First-principles data

Calculations on IrVO5 in #15 with r²SCAN yield an absolute value of the spin moment μ_S at the Ir site (SOC included) of 0.00 μB. Calculations on UBrCl2 in Cmcm with r²SCAN+rVV10 yield an absolute value of the spin moment μ_S at the U site (SOC included) of 2.63 μB. With r²SCAN, we obtain for Eu2InSbO7 in #74 an absolute value of the spin moment μ_S at the Eu site (SOC included) of 5.95 μB and a net μ_spin (SOC) of 11.95 μB per formula unit. Calculations on TlCuZrF7 in #63 with r²SCAN yield an absolute value of the spin moment μ_S at the Cu site (SOC included) of 0.80 μB.